Calculated properties

r²SCAN predicts that N2OScTa (Fmmm) has a volume per atom of 11.7 Å^3/atom.
GGA-PBEsol gives CsLaSTe (R3m) (-1.2% biaxial strain in the (0001) plane) a volume per atom of 35.6 Å^3/atom.
r²SCAN predicts that BiPb2Se6Ti (R-3) has a volume per atom of 28.6 Å^3/atom.
GGA-PBEsol predicts that BiSSbTe2 (Imm2) has a volume per atom of 28.8 Å^3/atom.
GGA-PBEsol predicts that As2Ba2Ni (I4/mmm) has a volume per atom of 32.0 Å^3/atom.
rVV10 gives C8H7ClO2Ru (P-1) (external pressure of 4 GPa) (remark: doubtful: the cell isn't fully relaxed) a volume per atom of 9.6 Å^3/atom.
PET-MAD-S 1.6 (machine-learned potential) gives AuIn3As2Se2 (P-4m2) a volume per atom of 28.0 Å^3/atom.
DFT-LDA gives GeHgSe (P3m1) a volume per atom of 22.2 Å^3/atom.